DFT (PBEsol) gives cobalt nickel sulfide (Co3NiS6) (R-3) a formation energy of -0.5 eV per atom.
DFT (PBEsol) gives Ga2Al5N4Bi3 (R3m) a formation energy of -0.5 eV per atom.